Simulation summary

| crystal | space group | functional | ΔE$_{f}$ [eV per atom] |
|---|---|---|---|
| Au$_{2}$Ba | P6/mmm, no. 191 | PW91 | -0.77 |